At the r2SCAN with semicore states level, an In atom (bonded to 6 O at 2.05 to 2.30 Å) in amorphous InGaZnO4 (cooled at 3 K/ps) (defect-free, quenched sample 4) (remark: such values missed their lab check, which had only other elements; a learned potential made the glass) shows a ¹¹⁵In quadrupolar coupling constant C_Q of -116 MHz. According to rev-vdW-DF2//r2SCAN+rVV10, the reaction S(g) → S(surface) on initially bare Ru(0001), after adsorbing 5.3 S per nm² (0.76 nm² cell) (remark: r2SCAN+rVV10 missed its lab check) has a mean reaction energy between zero coverage and this coverage of -5.78 eV. At the B2GP-PLYP-D3(BJ)//ωB97X-D3(BJ) level, the electron-induced heterolytic cleavage CH$_{2}$FCHF$_{2}$ → CH$_{2}$FCHF⁺ + F⁻ in the gas phase (parent molecule: 1,1,2-trifluoroethane) (remark: not checked against measurements) shows a 0 K thermochemical threshold energy of 10.12 eV. According to harmonic transition-state theory on r2SCAN+rVV10//rev-vdW-DF2, the splitting of adsorbed SiHBr$_{2}$ into adsorbed SiBr$_{2}$ and one hydrogen adatom on the silicon-terminated (10$\bar{1}$1) plane of hexagonal MoSi$_{2}$ (remark: the same calculation in rev-vdW-DF2 missed its lab check on barriers; the surface itself rearranges; no saddle, as the path falls straight to the products) has a log10 of the rate constant of the forward reaction in s⁻¹ at 200 °C of 12.9, a log10 of the rate constant of the forward reaction in s⁻¹ at 300 °C of 12.8 and a log10 of the rate constant of the forward reaction in s⁻¹ at 400 °C of 12.8. At the B3LYP-D4/C-PCM level, the first intermediate of Si–O bond scission in SiF$_{3}$-OSi(OH)$_{3}$ (SiO$_{2}$ cluster model) by aqueous HF$_{2}$⁻ (3 further explicit waters, etchant at 1 mol/L, associative path; at this point: adduct) shows a r(Si–O_leaving) of 1.637 angstrom. According to LDA on r2SCAN+rVV10 geometries, a free-standing (001) film of 6 cation layers cut from θ (C2/m) Al2O3 (indexed on a 11.8 × 2.9 × 5.6 Å cell, 2×1 cell, with 2 H2O taken up on each face per 34 Å² cell) (remark: not checked against measurements; sensitive to the arrangement of H) has an abs(E$_{vac}$(top face) − E$_{vac}$(bottom face)) of 0.00 eV. According to transition-state theory on optB88-vdW//r2SCAN+rVV10, the reaction [C5H9O2]* + MoCl5 → Cl* + [C5H9O2]MoCl4* at a full inhibitor layer of pivalic acid (bound by tBuCOOH → C5H9O2* + ½ H2; 3.9 per nm²) on bare TiN(100) (1.78 nm² cell, gas at 10 Pa) (remark: not checked against measurements; each molecule is taken to wait as the bound ion; from a constrained structure, not a true saddle; the adsorbed precursor is ionized, so this holds only at about one per cell; the final products' energy is unknown; the reference layer relaxed to a lower form; with estimated vibrations) has a common logarithm of the net per-site reaction rate in s⁻¹ at 250 °C, competition from other reactions ignored of -27.0, a common logarithm of the net per-site reaction rate in s⁻¹ at 400 °C, competition from other reactions ignored of -21.2 and a common logarithm of the net per-site reaction rate in s⁻¹ at 550 °C, competition from other reactions ignored of -17.7. According to r2SCAN+rVV10, one Sb atom on a free-standing trigonal-prismatic (1H) WSe$_{2}$ monolayer missing two adjacent Se atoms from its upper face (where it lands from below) has a Bader charge on the Sb atom of 0.04 e, a Hirshfeld spin moment of Sb of 2.69 μ_B, a total magnetisation of 3 μ_B and a nearest-neighbour Sb–Se distance of 3.69 angstrom. At the PBE0-D3(BJ)/SMD//B3LYP-D4 level, the aqueous cleavage of the Si-C bond of Si(CH2SiH3)(OH)2-CH2SiH3 (a cluster model of SiC or SiCO) by water (helped by H2PO4⁻) (3 further explicit waters, etchant at 1 mol/L, an alternative to the lowest path found, direct path with no adduct) (remark: this method missed its lab check) shows a Gibbs free energy of activation ΔG‡ at 25 °C for the greatest climb from the reactants or any previously reached minimum of 151.7 kJ mol⁻¹. According to B2GP-PLYP-D3(BJ)//ωB97X-D3(BJ), gaseous Ru(Me-amd)(CO)2 (name: dicarbonyl(N,N'-dimethylacetamidinato)ruthenium) (remark: not checked against measurements; a ground state's spin is unsure) has an adiabatic ionisation potential (AIP) of 7.12 eV. According to r2SCAN+rVV10 with spin–orbit coupling, Fe on Pt's site in free-standing monolayer 1T-PtSe2 (remark: such values missed their lab check) has a (1+/0) donor level above the valence band of -0.28 eV, a (1+/0) donor level below the conduction band of 1.68 eV, a vacuum-referenced (+1/0) charge transition level of -6.03 eV, a (0/1-) acceptor level above the valence band of 1.06 eV, a (0/1-) acceptor level below the conduction band of 0.33 eV and a vacuum-referenced (0/-1) charge transition level of -4.69 eV. At the r2SCAN with spin–orbit coupling + Boltzmann transport with a constant mean free path level, orthorhombic MoNi$_{3}$ intermetallic (space group Pmmn) (r2SCAN structure, axes a < c < b) (remark: not checked against measurements) shows a transverse orbital magnetoresistance Δρ/ρ at Bλ = 100 T nm (averaged over three axes) of 1.5 %, a transverse orbital magnetoresistance Δρ/ρ at Bλ = 1000 T nm (averaged over three axes) of 37 %, an orbital Δρ/ρ (B ∥ I, three-axis average, Bℓ = 100 T nm) of 0.37 % and an orbital Δρ/ρ (B ∥ I, three-axis average, Bℓ = 1000 T nm) of 11 %.